Simulation summary

At the r2SCAN level, Ru₂NiCuAl₄ (Cm) shows a density of states within about 0.4 eV of the Fermi level of 0.324 states/eV per atom. At the PBEsol level, Mg substituting for Ir in Mo3Ir (Pm-3n) (1 in 8) shows a density of states within about 0.4 eV of the Fermi level of 0.998 states/eV per atom. According to r2SCAN+SOC, the (111) surface of Cs2BiF6 (Fm-3m) (21.5 Å film) has a work function of 5.58 eV. At the AM05 level, the (001) surface of LaTiO3 (C2/m) (11.7 Å film) shows an electron affinity of 1.30 eV. At the r2SCAN+rVV10 level, a neutral fluorine vacancy (next to 1 V) in Rb₂VF₄ (I4/mmm) (pure-element reservoirs, 28-atom supercell) shows a formation energy of 6.44 eV. At the r2SCAN level, Mg₃Zn₃S₅Se(010) surface (Cm) (5.9 Å slab) shows a surface energy of 0.63 J/m². At the mBEEF level, La₆In₂Al(10-10) surface (P-62m) (21.9 Å slab) (remark: doubtful: it includes the strain energy of another functional's geometry) shows a surface energy of 0.79 J/m². At the PBEsol level, Ca substituting for Y in YScO4 (Cm) (1 in 4) shows a net spin moment of the cell of 1 μB and a largest spin moment on one atom of 0.105 μB.